{"compound": "Sn2TeS6", "space_group": "P-31m", "method": "LDA", "calculated maximum bandgap in the neighbourhood of the Fermi energy [eV]": 0.724, "calculated occupied-unoccupied gap [eV]": 0.724}
{"compound": "Pd₃W (100)", "space_group": "I4/mmm, tetragonal", "system": "5.8 Å thin film", "method": "GGA-PBEsol", "average DOS within approximately ±0.2 eV of the Fermi level [states/eV per atom]": 1.113}